Computed values

| Formula | Symmetry | Case | measured | Method | Remark | Result |
|---|---|---|---|---|---|---|
| hexagonal Ta$_{5}$Ge$_{3}$ | P6$_{3}$/mcm | - | - | DFT (r2SCAN) | - | formation energy -0.32 eV per atom |
| hexagonal PtPb | - | - | - | DFT (r2SCAN) | - | ρ 14.89 g/cm^3; signed distance to the hull of all other phases (positive above) -60 meV/atom; D(E$_{F}$) 0.48 per eV per atom |
| orthorhombic TiCu$_{3}$Zn(001) slab | Cmcm | - | - | DFT (r2SCAN) | on (001), next to Cu and Ti | r²SCAN co-adsorption energy of adjacent H$_{2}$ fragments -1.12 eV |
| orthorhombic ordered Mg$_{0.75}$Cd$_{0.25}$Se | Pmn2$_{1}$ | - | - | an optimally tuned hybrid (PBE-based, with a spin-orbit correction) | - | computed lowest direct band gap minus fundamental band gap from the optimally tuned hybrid 0.00 eV |
| RbNdS2 | R-3m | - | - | hybrid DFT (HSE06) | 4f levels left out | computed smallest direct gap 3.62 eV |
| monoclinic Ca$_{5}$Pt$_{2}$ | C2/c | - | - | DFT (r2SCAN) | - | formation energy -0.74 eV per atom |
| rhombohedral ordered LaTe$_{0.75}$S$_{0.25}$(01-18) slab | R-3m | - | - | DFT (r2SCAN) | on (01−18), next to La | r2SCAN NH$_{3}$(g) dissociative chemisorption barrier 0.45 eV |
| rhombohedral Ca$_{2}$Pd$_{6}$Sb(0001) slab | R-3m | sites: 1 | - | RPA, on RPBE's structures | - | ΔE_H* (RPA) -0.66 eV |
| tetragonal Mg$_{28}$HgCd$_{2}$ZnO$_{32}$ | I4/mmm | - | - | a fit to the RPA's screening (on r²SCAN's bands) | - | screening wavenumber 1.42 Å⁻¹ |
| CsLiUF8 | I-4 | (101) surface | - | DFT (r2SCAN) | may be polar | specific surface energy 0.24 J m⁻² |
| tetragonal Bi$_{2}$NiO$_{6}$ | P4$_{2}$/mnm | - | - | r²SCAN+rVV10 | - | shear modulus 66 GPa; elastic modulus 175 GPa |
| B27 HfB | - | - | - | RPBE | −0.95 eV on another face | DFT-RPBE adsorption energy of atomic hydrogen minus that of CH$_{3}$ -0.70 eV |
| Y2Mo3O12 | C2/c | - | Y2Mo3O12 (phase not stated): optical gap 4.1 eV (undoped, sol-gel sample, absorbs water, optical absorption) | DD-r²SCANH with spin-orbit coupling | - | computed band gap 5.62 eV |
| orthorhombic BiScO$_{4}$ | Cmmm | - | - | DFT (r2SCAN) | - | formation energy -2.14 eV per atom |
| tetragonal TlInTe$_{2}$ | I4/mcm | - | - | r²SCAN+rVV10 | - | ρ 7.27 g/cm^3; signed distance to the hull of all other phases (positive above) -78 meV/atom; cohesive energy E$_{c}$ 2.98 eV per atom |
| monoclinic La$_{3}$Nb$_{8}$O$_{24}$ | C2/m | - | - | DFT (r2SCAN) | - | formation energy -3.15 eV per atom |
| triclinic BaMg$_{7}$Zn$_{24}$O$_{32}$ | P1 | - | - | r²SCANh | - | computed band gap including spin-orbit coupling 2.74 eV; ρ 5.16 g/cm^3; signed distance to the hull of all other phases (positive above) 48 meV/atom |
| rhombohedral Gd$_{2}$LuNi$_{9}$ | R3m | - | - | DFT (r2SCAN) | - | formation energy -0.35 eV per atom |
| tetragonal Ba$_{3}$U$_{2}$N$_{6}$ | I4/mmm | - | - | DFT (r2SCAN) | with most of the surface rearranged | {001} Wulff area fraction 14.8 % |
| tetragonal LiRuGe$_{4}$ | I4/mcm | - | - | DFT (r2SCAN) | - | ρ 6.96 g/cm^3; signed distance to the hull of all other phases (positive above) 49 meV/atom; cohesive energy E$_{c}$ 4.09 eV per atom; D(E$_{F}$) 0.28 per eV per atom |
| orthorhombic Y$_{4}$BiS$_{2}$ | Cmcm | - | - | r²SCAN+rVV10 | - | computed band gap 0.00 eV |
| orthorhombic Ni$_{5}$Si | Cmmm | - | - | DFT (r2SCAN) | - | formation energy -0.26 eV per atom |
| pyrochlore La$_{2}$Sn$_{2}$O$_{7}$ | - | - | band gap 4.5 eV (pyrochlore), band gap 4.3 eV (pyrochlore) | hybrid DFT (HSE06) | - | computed smallest direct gap 4.40 eV; computed band gap including spin-orbit coupling 4.38 eV |
| cubic Pd$_{4}$C | Pm-3m | - | - | DFT (r2SCAN) | - | ρ 10.55 g/cm^3; cohesive energy E$_{c}$ 4.55 eV per atom; D(E$_{F}$) 0.675 per eV per atom |